- RbCl₂F (P4/mmm): WC V/N 26.5 Å³/atom
- HfTiGe₂Se₈ (I-4): TASK density of states N(E) averaged over approximately E_F ± 0.4 eV 0.210 states/eV per atom